Simulation summary

| crystal | space group | theory | V/N [Å³/atom] |
|---|---|---|---|
| BeTa<sub>3</sub>Ga | Cmmm, no. 65 | DFT (PBEsol) | 15.0 |
| Ni<sub>2</sub>MnGa | I4/mmm, no. 139 | SevenNet-l3i5 (machine-learned potential) | 12.1 |
| ordered Zr<sub>0.5</sub>Ti<sub>0.5</sub>O<sub>2</sub> | Pc, no. 7 | DFT (PBEsol) | 10.9 |
| ordered InP<sub>0.5</sub>As<sub>0.5</sub> | P3m1, no. 156 | DFT (PBEsol) | 26.8 |